DFT results

Compound	System	Theory	Remark	Initial-state chemical shift of the In 1s binding energy from its mean in the defect-free film [eV]	Defect-induced initial-state shift in the In 1s binding energy of the same atom [eV]
amorphous indium gallium zinc oxide with an atomic ratio of In:Ga:Zn = 2:1:3	In atom (bonded to 5 O; 3.66 Å from the defect) at interstitial H (charge +1; as a hydroxyl; nearest metals Zn at 2.4 Å, In at 2.7 Å, In at 2.7 Å, Zn at 2.9 Å and Zn at 3.0 Å)	r2SCAN	not checked against measurements; a learned potential made the glass; without the cell's charged background, about 0.2 eV higher per unit of positive charge; with the core hole its sign may differ	0.03	0.14
amorphous In-Zn oxide (In:Zn = 1:3)	In atom (bonded to 6 O; 2.30 Å from the defect) at an O vacancy (charge +2; the missing O was bonded to 1 In and 3 Zn; nearest metals Zn at 2.3 Å, In at 2.3 Å, Zn at 2.6 Å, Zn at 2.7 Å and Zn at 2.7 Å)	r2SCAN	not checked against measurements; a learned potential made the glass; without the cell's charged background, about 0.2 eV higher per unit of positive charge; with the core hole its sign may differ	0.37	0.04
amorphous In-Zn oxide (In:Zn = 1:1)	In atom (bonded to 5 O; 3.85 Å from the defect) at an O vacancy holding one H (charge -1; as H on metal; the missing O was bonded to 1 In and 2 Zn; nearest metals Zn at 1.8 Å, In at 2.4 Å, Zn at 2.4 Å, In at 3.4 Å and Zn at 3.7 Å)	r2SCAN	not checked against measurements; a learned potential made the glass; it may ionize in a larger cell; metals trap two of the electrons, and in HSE06 such forms are almost never as stable as charge +1; without the cell's charged background, about 0.2 eV higher per unit of positive charge; with the core hole its sign may differ	0.02	0.11
amorphous In-Ga-Zn oxide (In:Ga:Zn = 2:1:2)	In atom (with a share of the trapped electrons; neighbours O at 2.05, 2.21 and 2.22 Å; nearest metal Zn at 2.71 Å; 3.73 Å from the defect) at interstitial H (charge -1; as a hydroxyl; nearest metals In at 2.7 Å, Zn at 2.7 Å, Zn at 2.7 Å, Ga at 2.9 Å and Zn at 3.0 Å)	r2SCAN	not checked against measurements; a learned potential made the glass; metals trap two of the electrons, and in HSE06 such forms are almost never as stable as charge +1; includes a lasting rearrangement of the glass; without the cell's charged background, about 0.2 eV higher per unit of positive charge; with the core hole its sign may differ	0.17	0.08